DFT results

SCAN run on BaSiCO [P3m1] (remark: doubtful: it includes the strain energy of another functional's geometry) finished: ΔEf = -0.96 eV/atom
GGA-PBE run on AlInCu2O4 [P-3m1] finished: ΔEf = -1.51 eV/atom
GGA-PBE run on WMoTe4, sheet (remark: doubtful: it includes the strain energy of another functional's geometry) finished: ΔEf = -0.16 eV/atom
GGA-PBE run on Si3C [Pmn21] (remark: doubtful: it includes the strain energy of another functional's geometry) finished: ΔEf = 0.14 eV/atom
revPBE run on AlYO3 [R-3c] (remark: doubtful: it includes the strain energy of another functional's geometry) finished: ΔEf = -3.27 eV/atom [experiment: AlYO3 (perovskite, Pnma): formation enthalpy -1813.4 kJ/mol (298 K)]
r²SCAN run on Al4Cu2NiIr [Pmmm] (remark: doubtful: it includes the strain energy of another functional's geometry) finished: ΔEf = -0.55 eV/atom
PET-MAD-S 1.6+D3(BJ) (machine-learned potential) run on MgCaF4 [Cmc21] finished: ΔEf = -4.04 eV/atom
vdW-DF run on WNbN2Cl2 [Cm] finished: ΔEf = -0.75 eV/atom
PBE+U run on ZnGd2SrSe5 [I4/mcm] finished: ΔEf = -1.81 eV/atom
vdW-DF run on Ga2NP [P3m1] finished: ΔEf = -0.23 eV/atom
GGA-PBE run on Co3FeS8 [R-3] finished: ΔEf = -0.40 eV/atom
DFT-LDA run on ZrMgO3 [P4mm] finished: ΔEf = -3.13 eV/atom
LAK run on Pt3Hf5Si8 [Pm] (remark: doubtful: it includes the strain energy of another functional's geometry) finished: ΔEf = -0.55 eV/atom
DFT-LDA run on ZrBi2PbO6 [R3] finished: ΔEf = -2.11 eV/atom
vdW-DF-C09 run on InZn8Y2Li [Pmmm] finished: ΔEf = -0.26 eV/atom
MACE-MPA-0 (machine-learned potential) run on Ga2AlInAs2P2 [Pm] finished: ΔEf = -0.37 eV/atom